Calculated properties

Q: What does r2SCAN+rVV10 give for N/1T-SnS2 monolayer (single adatom) (remark: the adatom is metastable, as it's lower once it enters or rearranges the surface)?
A: The shortest adatom–S bond length at the global-minimum site is 1.58 Å, the vertical distance above the outermost atom of the clean surface, at the minimum-energy site is 0.48 Å, the Bader charge in the ground-state adsorption site is -1.21 e and the adatom local spin magnetic moment, magnitude, by Hirshfeld analysis at the energetically most favourable site is 0.50 μB.

Task: estimate the r2SCAN+rVV10 result for an isolated Si adatom on Re(0001) (remark: not checked against measurements).
Answer: atomic adsorption energy with respect to the isolated atom (negative means binding) -5.521 eV

Task: estimate the rev-vdW-DF2 result for Rh(CH2CHCH2)(CO) adsorbed on Si-terminated MnP-type RhSi(011) (axes b < a < c) precovered with 15.2 Si per nm² (surface cell area 1.58 nm²).
Answer: net atoms-in-molecules (AIM) charge of the adsorbate -1.98 e, Δφ on adsorption -0.19 eV and harmonic ν_max of the adsorbate 3016 1/cm

Q: What does rev-vdW-DF2 give for the band of the Mo-O stretch of O bonded to Hf and Mo (one mode per cell) at the reacting site after the step O-H* + O-MoO2Cl* → (O)2MoO2* + HCl (earlier: MoO2Cl2 binds at O-H and loses Cl as HCl) on hydroxyl-covered monoclinic HfO2(001) with 7.6 bridged OH groups per nm² (cell area 1.1 nm²) (remark: the product may have lower forms)?
A: The d_avg of the bonds involved in the stretching mode is 1.799 Å.

Q: What does ωB97M-V/SMD//B3LYP-D4 give for the second transition state in the aqueous oxidation of the Si-Sb bond of SiH2(OH)-SbH2 (a cluster model of antimony-doped silicon) by H2O2 with F⁻ (3 further explicit waters, etchant at 1 mol/L, its parts already together, multistep oxidation; at this point: Si-Sb breaks) (remark: the vibrations don't confirm a saddle)?
A: The Wiberg bond order between the central Si and the leaving Sb is 0.12, the IAO partial charge of the central Si is 1.35 e and the net atomic charge of the leaving Sb from IAO population analysis is -0.56 e.

Task: estimate the ωB97M-V/SMD//B3LYP-D4 result for the third transition state in the aqueous cleavage of the Si-Si bond of SiHF2-SiH3 (a cluster model of silicon) by NH2O⁻ (3 further explicit waters, etchant at 1 mol/L, associative path; at this point: H transfer).
Answer: Wiberg bond order (WBO) of the silicon–silicon bond to the leaving group 0.81, IAO partial charge of the central Si 1.33 e and net atomic charge of the leaving Si from IAO population analysis 0.18 e

Q: What does r2SCAN give for tetragonal P42/nmc HfO2 with Al and W substituting 6.25% and 3.12% of the cations, respectively (zero external stress, random alloy modelled by one Hf29Al2WO64 SQS) (remark: the same calculation in r2SCAN+rVV10 missed its lab check; the tetragonal cell is distorted, and is tetragonal only on average)?
A: The energy referenced to the polar Pca21 structure is 14.1 meV per formula unit.

Task: estimate the r2SCAN+rVV10 result for zinc blende AlN co-doped with 8.33% Sr and 8.33% Sn on the cation sites (zero external stress, random alloy modelled by one Al40Sr4Sn4N48 SQS) (remark: not checked against measurements).
Answer: total energy difference with respect to the wurtzite phase 30.3 meV per formula unit

Q: What does r2SCAN give for interstitial B diffusion in Mo2C (molybdenum hemicarbide) (space group Pbcn, #60) (highest saddle point on the [001] migration path, B adjacent to 6 Mo) (remark: rough, from a coarse k-mesh)?
A: The trace of the relaxation volume tensor is 8.7 Å³.

Task: estimate the r2SCAN-D4/SMD//B3LYP-D4 result for the aqueous oxidation of the Si-Si bond of SiF3-SiH2BH3⁻ (a cluster model of boron-doped silicon) by H2O2 (reactants plus 3 explicit H2O, etchant conc. 1 M, multistep oxidative route) (remark: this method missed its lab check; the change with temperature is unreliable).
Answer: log10(k_Eyring/s⁻¹) per bond at 80 °C with 1 mol/L etchant 4.1

Task: estimate the PBEsol (partly with r2SCAN force constants) + T-matrix and Boltzmann transport result for La on the In site in bixbyite indium sesquioxide (1 × 10²⁰ cm⁻³ defects in the +2 charge state on C2 indium sites, excluding phonon scattering by free carriers) (remark: the same calculation in r2SCAN missed its lab check on dopants that give free carriers; the defect's scattering is probably a little low; rough, as an atom is too loosely held to be harmonic).
Answer: suppression of the phonon thermal conductivity at 300 K 43 % and additional thermal resistivity at 300 K 58 m K/kW

Q: What does G0W0@ωB97X-D3(BJ)//ωB97X-D3(BJ) give for gaseous IrBr3 (name: iridium tribromide) (remark: not checked against measurements)?
A: The IE of occupied level 1, numbered from the top with degenerate levels merged is 9.1 eV, the IE of occupied level 2, numbered from the top with degenerate levels merged is 9.5 eV, the IE of occupied level 3, numbered from the top with degenerate levels merged is 9.6 eV, the IE of occupied level 4, numbered from the top with degenerate levels merged is 9.8 eV, the IE of occupied level 5, numbered from the top with degenerate levels merged is 10.2 eV and the IE of occupied level 6, numbered from the top with degenerate levels merged is 10.4 eV.

Q: What does RPBE//r2SCAN+rVV10 give for the reaction 1/2 H2(g) → H(surface) on bare rutile SnO2(110) after adsorption of 14.0 H per nm² (1.29 nm² surface cell) (remark: not checked against measurements; a rebuilt layer, which a real surface needn't reach; electrons probably enter the slab's conduction band, so it's sensitive to the cell and method; sensitive to the slab's thickness)?
A: The mean energy of reaction for building up this coverage from zero is -0.50 eV and the average reaction energy from 9.3 per nm² to this coverage is -0.30 eV.

Q: What does r2SCAN molecular dynamics give for a PKA on the In sublattice of InGaAs2 (CuAu-ordered zinc blende, PKA bonded to 4 As, 144-atom supercell, 0 K, recoil along [0.59 -0.24 1], 47° from the nearest bond direction, impact parameter 1.1 Å to the As atom 4.7 Å ahead, single trajectory at E_PKA = 13.1 eV)?
A: The distance between the recoiling atom and its original site 834.42 fs into the recoil is 4.32 Å and the distance between the recoiling atom and its original site 1254.42 fs into the recoil is 4.05 Å.

Task: estimate the DD-PBE0 on HSE06 geometries result for C on the Al site complexed with F on the O site in α-aluminium oxide (charge +3, spin 1/2, about C1 symmetry, nucleus: F with 2 Al at 1.86 to 1.87 Å, part of the defect, 2.78 Å from the atom with the most spin).
Answer: Fermi contact hyperfine constant for ¹⁹F -4.26 MHz, anisotropic ¹⁹F hyperfine constant b (A∥ = a + 2b) 2.84 MHz and spin density integrated over the atom's Voronoi cell -0.001 electrons

Task: estimate the PBEsol on HSE06 geometries result for La on the Zr site complexed with La on the Zr site in monoclinic zirconium oxide (space group P2_1/c, #14) (charge -1, spin 1/2, about C1 symmetry, nucleus: O with 2 Zr at 2.09 to 2.15 Å and 2 La at 2.39 to 2.40 Å, 2.52 Å from the atom with the most spin) (remark: this charge is never the stable one).
Answer: ¹⁷O Fermi contact term -5.05 MHz, anisotropic ¹⁷O hyperfine coupling constant b (A∥ = a + 2b) -11.6 MHz and spin density integrated over the atom's Voronoi cell 0.072 electrons

Task: estimate the optB88-vdW on rev-vdW-DF2 geometries result for an ordered monolayer of the alcohol C4H10O (R-OH → RO* + ½ H2, R = butyl) on (110) face of bare molybdenum (coverage 4.77 molecules nm⁻², 1 per surface cell) (remark: this kind of calculation missed its lab check; such changes were mostly too negative; noisy by about 0.05 eV).
Answer: coating-induced work function change -2.09 eV

Q: What does TASK on r2SCAN geometries give for MgZnO2 (Pmc21) with W replacing 12.5% of the Mg atoms, i.e. 2.6×10²¹ W atoms per cm³ (ordered alloy supercell, periodic charge-neutral doping, pristine r2SCAN lattice constants, SOC not included) (remark: not checked against measurements; the host is distorted throughout the cell)?
A: The total moment μ_tot per dopant is 2 μB, the local magnetic moment of W is 1.48 μB and the magnetic moment on the neighbours of W is 0.14 μB.

Q: What does harmonic transition-state theory on RPBE//rev-vdW-DF2 give for SiH2SiH2* splitting into 2 SiH2* on Si-terminated Mo3Si(110) precovered with 4.4 Cl per nm² (surface cell area 1.35 nm²) (remark: the barrier may be too high, as the path starts above the reactants' lowest state; no saddle was found on the path)?
A: The decadic logarithm of the forward rate coefficient in s⁻¹ at 200 °C is 6.3, the decadic logarithm of the forward rate coefficient in s⁻¹ at 300 °C is 7.6, the decadic logarithm of the forward rate coefficient in s⁻¹ at 400 °C is 8.5 and the log10 of the backward rate constant in site⁻¹ s⁻¹ at 300 °C and unit coverages is 5.9.

Q: What does r2SCAN give for an O atom (bonded to 1 In and 2 Ga; to 1 In and 3 Ga without the defect; 2.90 Å from the defect) at an O vacancy holding one H (charge -1; as H on metal; the missing O was bonded to 3 Ga; nearest metals Ga at 2.0 Å, Ga at 2.2 Å, Ga at 2.2 Å, Ga at 3.4 Å and In at 3.5 Å) in amorphous oxide of In and Ga in the atomic ratio 1:5 (remark: such values missed their lab check; a learned potential made the glass; it may ionize in a larger cell; metals trap two of the electrons, and in HSE06 such forms are almost never as stable as charge +1)?
A: The ¹⁷O quadrupole coupling C_Q (eQV_zz/h) is 3.58 MHz and the electric field gradient asymmetry parameter is 0.77.

Task: estimate the HSE06 on r2SCAN geometries result for a Zn atom (bonded to 4 O and 1 H; to 4 O without the defect; 1.84 Å from the defect) at interstitial H (charge -1; as H on metal; nearest metals Zn at 1.6 Å, Zn at 1.8 Å, Zn at 2.6 Å, Ga at 2.9 Å and Ga at 3.4 Å) in amorphous indium gallium zinc oxide with an atomic ratio of In:Ga:Zn = 1:3:6 (remark: such values missed their lab check; a learned potential made the glass; usually not the lowest form at this charge; includes a lasting rearrangement of the glass).
Answer: ⁶⁷Zn quadrupolar coupling constant C_Q 31.8 MHz

Q: What does r2SCAN give for an ordered alloy with Rh on 1 of 16 W sites in W (space group Im-3m) (neutral W15Rh cell of symmetry Pm-3m, in tension along [100], other stresses relaxed)?
A: The ΔV/V0 at 13.9% tensile strain is 4.1 %, the ΔV/V0 at 15% tensile strain is 4.2 %, the ΔV/V0 at 16.2% tensile strain is 4.1 % and the ΔV/V0 at 17.5% tensile strain is 3.9 %.

Task: estimate the r2SCAN with a full core hole result for an O atom (neighbours Ga at 1.84 Å (which has 4 O), Ga at 1.91 Å (5 O), Zn at 2.02 Å (5 O)) in a-InGaZnO4 model prepared by cooling at 270 K/ps (pristine, quenched model 5, 1 eV broadening, energies calibrated against the measured ZnO peak) (remark: such values missed their lab check; a learned potential made the glass).
Answer: rising-edge energy at 0.25 Mb in the O K-edge absorption spectrum 532.21 eV, O K-edge absorption centroid position in the 528–548 eV window 538.96 eV, energy of the 1st of 3 peaks in the oxygen K-edge X-ray absorption spectrum 534.3 eV, O K-edge XAS peak position (peak 2 of 3) 537.9 eV and energy position of peak 3 of 3 in the O K-edge absorption spectrum 545.5 eV

Task: estimate the r2SCAN+rVV10 result for the reaction Ta-O-H* + ZnEt2 → Ta-O-ZnEt* + C2H6 (next cycle's ligand exchange; following O-H* + TaCl5 → O-TaCl4* + HCl and then O-TaCl4* + H2O → O-TaCl3(OH)* + HCl and then O-TaCl3(OH)* + H2O → O-TaCl2(OH)2* + HCl and then O-TaCl2(OH)2* + H2O → O-TaCl(OH)3* + HCl and then O-TaCl(OH)3* + H2O → O-Ta(OH)4* + HCl; the grafted Ta is bonded to one O and one OH of the surface) on α-cristobalite SiO2(101) surface with 4.9 single silanol groups/nm² (1.63 nm² supercell) (remark: not checked against measurements).
Answer: E(pre-reaction complex) − E(surface) − E(gas-phase reactant) -0.79 eV, ΔE_rxn (separated reactants → separated products) -1.70 eV, energy change on going from infinitely separated reactants to surface-bound products, before any desorb -1.88 eV and desorption energy of the gas-phase product 0.18 eV